Computed values

Q: What does MACE-MPA-0 (machine-learned potential) give for tetragonal Pd₅Mn (P4/mmm, No. 123) (remark: not the ground state)?
A: The formation energy from the elements is -0.12 eV atom⁻¹.

Task: estimate the r2SCAN+SOC result for Zr2CN (P3m1).
Answer: formation energy from the elements -1.55 eV atom⁻¹

Q: What does MS-B86bl give for tetragonal AlAuPd₂ (P4/mmm, No. 123)?
A: The formation energy from the elements is -0.67 eV atom⁻¹.

Task: estimate the LDA result for LuAuSi (P63/mmc) (remark: doubtful: it includes the strain energy of another functional's geometry).
Answer: formation energy from the elements -0.79 eV atom⁻¹

Task: estimate the SCAN result for rhombohedral WTiTa₂C₃ (R3m, No. 160) (remark: doubtful: it includes the strain energy of another functional's geometry).
Answer: formation energy from the elements -0.54 eV atom⁻¹

Task: estimate the PBEsol result for CdSnSe (P3m1).
Answer: formation energy from the elements -0.22 eV atom⁻¹

Task: estimate the rSCAN result for Mg2Pb3S3Se2 (R-3m) (remark: doubtful: it includes the strain energy of another functional's geometry).
Answer: formation energy from the elements -0.98 eV atom⁻¹

Q: What does vdW-DF-C09 give for tetragonal ordered AlP₀.₆Sb₀.₄ (I4̄m2, No. 119)?
A: The formation energy from the elements is -0.35 eV atom⁻¹.

Q: What does PBEsol give for HgZnSe2 (P63mc)?
A: The formation energy from the elements is -0.40 eV atom⁻¹.

Q: What does optB86b-vdW give for La2Mn2O3S2 (I4/mmm) (remark: doubtful: it includes the strain energy of another functional's geometry)?
A: The formation energy from the elements is -2.37 eV atom⁻¹.

Q: What does HSE06 give for cubic AlCuRh₂ (Fm3̄m, No. 225)?
A: The formation energy from the elements is -0.68 eV atom⁻¹.

Q: What does r²SCAN give for rhombohedral ordered Al₀.₈Ga₀.₂N (R3̄m, No. 166)?
A: The formation energy from the elements is -1.19 eV atom⁻¹.